DFT results

Crystal, Case, Method, Remark, Transition level above valence band of amorphous In2O3 (+2/+1) [eV], Transition level above valence band of amorphous In2O3 (+2/0) [eV]
an O vacancy near the interface of amorphous HfO2 on amorphous In2O3, "0.5 Å into the amorphous In2O3 from interface 2, at a site bonded to 1 Hf + 2 In", TASK, one site in one model; one charge is only metastable; the glass itself may hold the carrier; a nearby site is lower; a lower state of another sort isn't counted; not converged with the cell's size; a lower structure may be missing; the same calculation in HSE06 missed its lab check, 2.84, 2.40